Compound  Space group  Case  Functional  Remark  Isotropic ²⁵Mg hyperfine coupling a [MHz]  Axial ²⁵Mg hyperfine coupling b (A∥ = a + 2b) [MHz]
MgO  Fm-3m  Li on Mg's site next to a vacancy of Mg, charge -1, spin 1, about C2v symmetry, nucleus: Mg with 6 O at 2.02 to 2.20 Å, 2.2 Å from the atom with the most spin, mean of 2 alike  DD-PBE0 on HSE06 geometries  the isotropic part lacks core polarization  1.94  -0.57